formula	symmetry	system	theory	result
double perovskite strontium yttrium tantalate	-	at p = 12 GPa	GGA-PBEsol	effective mass of electrons 0.74 mₑ
KRhSe2	#166	under uniaxial strain of -1% in the [0001] direction	MVS	directionally averaged hole effective mass (harmonic mean) 1.292 mₑ
In3Al2GaN5P	#8	-	PET-OMat-S (machine-learned potential)	θD from elastic constants 434.3 K
WAu3	Pmmn	+1.5% uniaxial strain along [010]	r2SCAN meta-GGA	electronic density of states near the Fermi level (within about 0.2 eV) 1.029 states/eV per atom; ΔE vs. the undeformed cell 1.221 meV per atom; uniaxial stress σ (positive in tension) 1.516 GPa
CaAu2SiS4	#23	-	HSE06 hybrid DFT	heat of formation -0.85 eV per atom
UPtPb	#189	-	optB86b-vdW	electronic density of states near the Fermi level (within about 0.2 eV) 2.421 states/eV per atom; spin polarization around the Fermi energy 79.88 %; largest local spin magnetic moment μ_spin 2.415 μB
Sc3Ni2Cd	#123	-	MS1	heat of formation -0.44 eV per atom
Au7AgCuSn3	Imm2	-	GGA-PBEsol	computed energy band gap 0.00 eV